Simulation summary

Crystal	Symmetry	System	Functional	Calculated band gap [eV]
Ta₃Nb₄	I4/mmm, #139	(110) in-plane biaxial strain of +1.5%, no out-of-plane cell relaxation	DFT-r2SCAN	0.00